Calculated properties

crystal  symmetry  case  functional  electron affinity [eV]
trigonal Na₃InCl₆(0001) surface  P3̄1c, no. 163  terminated by Na over 3 Cl, from the bulk band edges  HSE06  4.41
tetragonal Sr₄Bi₂O(001) surface  I4/mmm, no. 139  terminated by Sr over Bi, from the bulk band edges  r2SCAN+rVV10  2.58